Computed values

Q: What does PBEsol give for the band of the antisymmetric Si-C stretch of CH3 bonded to Si (mixed with the rock of CH3 bonded to Si; skeletal bend at Si bonded to two C, N and O; one mode per cell) at the reacting site after the step O-H* + SiMe3(NEt2) → O-SiMe2(NEt2)* + CH4 on hydroxylated (101) face of α-cristobalite SiO2 with 4.9 OH nm⁻² present as single silanols (1.6 nm² cell) (remark: such values missed their lab check in r2SCAN+rVV10; the product may have lower forms)?
A: The harmonic wavenumber is 787 cm-1.